Computed values

Within PBEsol, the Cd_Li defect (site 2 of 2) in 9R Li (1-in-48 replacement) is found to have a lattice constant a of 3.067 Å, a lattice constant c of 22.22 Å, a mean distance from the doped site to its 12 nearest neighbours of 2.979 Å and a change in volume per atom of -1.443 %.
Within PBE, RbLiCu2Te2 in No. 164 is found to have a lattice constant a of 4.441 Å and a lattice constant c of 8.767 Å.
Within PBEsol, Zn substituting for Y (site 2 of 2) in ScInY2O6 in R3 (25% Zn) is found to have a lattice constant a of 5.526 Å, a lattice constant c of 14.41 Å, a mean distance from the doped site to its 6 nearest neighbours of 2.163 Å and a change in volume per atom of -2.964 %.
Ga3P2As in No. 1 was studied in PBEsol, where its lattice constant a equals 3.886 Å, its lattice constant b equals 6.399 Å and its lattice constant c equals 10.27 Å.